{"formula": "GaN", "case": "Fe on the Ga site adjacent to Ca on the Ga site, charge -1, spin 5/2, about Cs symmetry, nucleus: Ga with 4 N at 1.95 to 1.96 Å, 3.16 Å from the atom with the most spin", "xc": "HSE06 hybrid DFT", "remark": "the isotropic part lacks core polarization", "isotropic hf interaction constant a of ⁶⁹Ga [MHz]": 6.00, "⁶⁹Ga anisotropic hyperfine parameter b (A∥ = a + 2b) [MHz]": 0.83}